Computed values

r²SCAN+rVV10 gives the reaction [S]* + Ta(NMe2)5 → NMe2* + [S]Ta(NMe2)4* (Ta(NMe2)5 = pentakis(dimethylamido)tantalum) at a full inhibitor layer of butanethiol (bound by BuSH → C4H9* + S* + ½ H2; 2.7 per nm²), less one molecule per cell, on bare W(110) slab (1.48 nm² periodic slab model) (remark: not checked against measurements; the separated products may be too high) an overall energy change of reaction from isolated reactants to isolated products of 2.80 eV. rev-vdW-DF2 gives the reaction Ir(cyclo[CH2CHCHCHCHCH])(EtCp)* → Ir(EtCp)* + cyclo[CH2CHCHCHCHCH]* on Ir(111) (remark: this method puts whole depositions too far uphill) a reaction energy for separately adsorbed reactants and products of -0.89 eV. optB88-vdW//rev-vdW-DF2 gives the reaction RhCl(CO)2* + Zn* → Rh(CO)2* + ZnCl* on Rh(111) (remark: this method puts whole depositions too far uphill) a reaction energy for separately adsorbed reactants and products of 0.01 eV. RPBE//rev-vdW-DF2 gives Al(CH3)2Cl* + ScI3* -> Al(CH3)2ClI* + ScI2* on Al/Sc-terminated Al3Sc (111) (remark: this method puts whole depositions too far uphill) a reaction energy for separately adsorbed reactants and products of 0.90 eV.